tetragonal Tl<sub>2</sub>MnCl<sub>4</sub> in I4/mmm; r2SCAN+rVV10; E<sub>form</sub> -1.4 eV atom⁻¹
RhIn3 in P42/mnm; r2SCAN+rVV10; E<sub>form</sub> -0.4 eV atom⁻¹
oP10-CrB<sub>4</sub>; r2SCAN+rVV10; E<sub>form</sub> -0.3 eV atom⁻¹
rhombohedral K<sub>3</sub>Ag<sub>3</sub>As<sub>2</sub> in R-3m; r2SCAN+rVV10; E<sub>form</sub> -0.4 eV atom⁻¹
stannite-type ZnAg2GeS4; r²SCAN; E<sub>form</sub> -0.5 eV atom⁻¹ [experiment: ZnAg2GeS4 (phase not stated): formation enthalpy -0.582 eV/atom (298.15 K, from equilibrium with GeS, GeS2 and ZnS, extrapolated from about 500 K, EMF of galvanic cells)]
trigonal ordered Mg<sub>0.8</sub>Cd<sub>0.2</sub>S in P3m1; r2SCAN+rVV10; E<sub>form</sub> -1.5 eV atom⁻¹
tetragonal Sr<sub>7</sub>Cu<sub>8</sub>MnO<sub>16</sub> in I-4m2; r2SCAN+U; E<sub>form</sub> -1.9 eV atom⁻¹
tetragonal KNaO in P4/nmm; r2SCAN+rVV10; E<sub>form</sub> -1.3 eV atom⁻¹
tetragonal SrYPd<sub>2</sub> in P4/mmm; r2SCAN+rVV10; E<sub>form</sub> -0.7 eV atom⁻¹
YMn15Ni16 in Fm-3m; r²SCAN; E<sub>form</sub> -0.3 eV atom⁻¹
monoclinic Hg<sub>2</sub>WO<sub>4</sub> in C2/c; r2SCAN+rVV10; E<sub>form</sub> -1.5 eV atom⁻¹ [experiment: Hg2WO4 (phase not stated): formation enthalpy -958 kJ/mol (298 K)]
orthorhombic ordered V<sub>5</sub>Ge<sub>1.5</sub>Si<sub>1.5</sub> in Fmm2; r²SCAN; E<sub>form</sub> -0.5 eV atom⁻¹
orthorhombic BaNd<sub>4</sub>Se<sub>6</sub> in Cmcm; r2SCAN+rVV10; E<sub>form</sub> -2.2 eV atom⁻¹
hexagonal Lu<sub>5</sub>Si<sub>3</sub>C in P6<sub>3</sub>/mcm; r²SCAN; E<sub>form</sub> -0.7 eV atom⁻¹
tetragonal Hf<sub>6</sub>Nb<sub>30</sub>C<sub>36</sub>O in P-4m2, without spin polarization; r²SCAN; E<sub>form</sub> -0.7 eV atom⁻¹
tetragonal YRuSi in P4/nmm; r²SCAN; E<sub>form</sub> -0.9 eV atom⁻¹
tetragonal BaAg<sub>2</sub>Ge<sub>2</sub> in I4/mmm; GGA-PBEsol; E<sub>form</sub> -0.4 eV atom⁻¹
Cu2MgO4 in I41/a; HSE; E<sub>form</sub> -1.0 eV atom⁻¹
SnRu15C64O64 in C2/m; r2SCAN+rVV10; E<sub>form</sub> -0.7 eV atom⁻¹
rhombohedral LiTlTi<sub>4</sub>(PO<sub>4</sub>)<sub>6</sub> in R-3; HSE; E<sub>form</sub> -2.6 eV atom⁻¹
tetragonal ordered Mg<sub>0.25</sub>Hg<sub>0.0625</sub>Cd<sub>0.6875</sub>Te in I-42m; HSEsol; E<sub>form</sub> -0.6 eV atom⁻¹
trigonal Y<sub>3</sub>H<sub>2</sub> in P-3m1; r2SCAN+rVV10; E<sub>form</sub> -0.4 eV atom⁻¹
hexagonal Cs<sub>3</sub>OBr in P6<sub>3</sub>/mmc; r2SCAN+rVV10; E<sub>form</sub> -1.6 eV atom⁻¹
hexagonal Y<sub>5</sub>Ge<sub>3</sub>N in P6<sub>3</sub>/mcm; r2SCAN+rVV10; E<sub>form</sub> -1.2 eV atom⁻¹
TmPd2In in Fm-3m; r²SCAN; E<sub>form</sub> -0.9 eV atom⁻¹
Sc12Ni6Te in Im-3; r2SCAN+rVV10; E<sub>form</sub> -0.4 eV atom⁻¹
orthorhombic Nd<sub>2</sub>Te<sub>5</sub> in Cmcm; r2SCAN+rVV10; E<sub>form</sub> -1.3 eV atom⁻¹
monoclinic Y<sub>5</sub>Mo<sub>2</sub>O<sub>12</sub> in C2/m; r²SCAN; E<sub>form</sub> -3.4 eV atom⁻¹
SrPd2In in Pna21; r2SCAN+rVV10; E<sub>form</sub> -0.7 eV atom⁻¹
tetragonal IrIn<sub>6</sub> in P4/mmm; r²SCAN; E<sub>form</sub> -0.1 eV atom⁻¹
orthorhombic Cu<sub>2</sub>GeS<sub>3</sub> in Imm2; r²SCAN; E<sub>form</sub> -0.4 eV atom⁻¹ [experiment: Cu2GeS3 (Cc): formation enthalpy -213.7 kJ/mol (298 K, EMF)]
cubic Nb<sub>6</sub>OsPd in Pm-3; r²SCAN; E<sub>form</sub> -0.2 eV atom⁻¹